Calculated properties

Randomly placed I atoms on Ir sites in Ir (Fm-3m) (2.9 per 100 lattice sites) was studied in DFT-PBEsol, where its shortest distance from I to the nearest I equals 3.07 Å, its shortest distance from I to the nearest Ir equals 2.60 Å and its shortest distance from Ir to the nearest Ir equals 2.62 Å.